TlBa3US6 [#167]; r2SCAN+rVV10; highest phonon frequency: 335 cm-1; mean phonon frequency: 144 cm-1; Debye temperature of the mean phonon frequency: 277 K; widest phonon gap: 33 cm-1; zero point energy: 26.8 meV/atom; isochoric specific heat at 298 K: 0.249 J/(g K)
SrCeI4 [C2/c]; r2SCAN+U (remark: may be too low, without LO-TO splitting); highest phonon frequency: 136 cm-1
Sc3TlB [#221]; DFT (r2SCAN); highest phonon frequency: 525 cm-1; mean phonon frequency: 214 cm-1; Debye temperature of the mean phonon frequency: 410 K; widest phonon gap: 104 cm-1; zero point energy: 39.8 meV/atom; isochoric specific heat at 298 K: 0.317 J/(g K)
Zn3Ga2Cr12S24 [I-4m2]; DFT (r2SCAN); highest phonon frequency: 399 cm-1; mean phonon frequency: 252 cm-1; Debye temperature of the mean phonon frequency: 483 K; widest phonon gap: 0 cm-1; zero point energy: 46.8 meV/atom; isochoric specific heat at 298 K: 0.518 J/(g K)
Ba3As2P [#189]; r2SCAN+rVV10; highest phonon frequency: 417 cm-1; mean phonon frequency: 119 cm-1; Debye temperature of the mean phonon frequency: 228 K; widest phonon gap: 193 cm-1; zero point energy: 22.1 meV/atom; isochoric specific heat at 298 K: 0.244 J/(g K)
Ba3Nb2O7 [#139]; DFT (r2SCAN) (remark: may be too low, without LO-TO splitting); highest phonon frequency: 664 cm-1
NiSiTe [#29]; DFT (r2SCAN) (remark: may be too low, without LO-TO splitting); highest phonon frequency: 357 cm-1
MgSeO4 [#64]; DFT (r2SCAN); highest phonon frequency: 1017 cm-1; highest longitudinal phonon frequency at gamma: 1017 cm-1; mean phonon frequency: 408 cm-1; Debye temperature of the mean phonon frequency: 783 K; widest phonon gap: 275 cm-1; zero point energy: 75.9 meV/atom
orthorhombic GeS2 [#43]; r2SCAN+rVV10; highest phonon frequency: 442 cm-1; highest longitudinal phonon frequency at gamma: 442 cm-1; mean phonon frequency: 236 cm-1; Debye temperature of the mean phonon frequency: 453 K; widest phonon gap: 107 cm-1; zero point energy: 44.0 meV/atom; vs experiment: GeS2 (amorphous): Debye temperature 170 K (low-temperature limit)
Na2SO4-V; DFT (r2SCAN); highest phonon frequency: 1202 cm-1; highest longitudinal phonon frequency at gamma: 1201 cm-1; mean phonon frequency: 435 cm-1; Debye temperature of the mean phonon frequency: 835 K; widest phonon gap: 338 cm-1; zero point energy: 81.0 meV/atom
ZnInMoF6 [#149]; r2SCAN+U; highest phonon frequency: 501 cm-1; highest longitudinal phonon frequency at gamma: 497 cm-1; mean phonon frequency: 232 cm-1; Debye temperature of the mean phonon frequency: 444 K; widest phonon gap: 21 cm-1; zero point energy: 43.1 meV/atom
Mg2CoIr5B2 [P4/mbm]; DFT (r2SCAN); highest phonon frequency: 702 cm-1; mean phonon frequency: 245 cm-1; Debye temperature of the mean phonon frequency: 469 K; widest phonon gap: 67 cm-1; zero point energy: 45.5 meV/atom; isochoric specific heat at 298 K: 0.198 J/(g K)
GdRu2B2 [Fddd]; DFT (r2SCAN); highest phonon frequency: 780 cm-1; mean phonon frequency: 306 cm-1; Debye temperature of the mean phonon frequency: 586 K; widest phonon gap: 119 cm-1; zero point energy: 56.8 meV/atom; isochoric specific heat at 298 K: 0.264 J/(g K)
RbCo2Se3 [#63]; DFT (r2SCAN) (remark: may be too low, without LO-TO splitting); highest phonon frequency: 311 cm-1
BiGaAlSe4 [#126]; r2SCAN+rVV10; highest phonon frequency: 420 cm-1; highest longitudinal phonon frequency at gamma: 420 cm-1; mean phonon frequency: 162 cm-1; Debye temperature of the mean phonon frequency: 311 K; widest phonon gap: 52 cm-1; zero point energy: 30.2 meV/atom
RbNbO(AsO4)Cl [#129]; DFT (r2SCAN); highest phonon frequency: 1016 cm-1; highest longitudinal phonon frequency at gamma: 1016 cm-1; mean phonon frequency: 338 cm-1; Debye temperature of the mean phonon frequency: 649 K; widest phonon gap: 228 cm-1; zero point energy: 62.9 meV/atom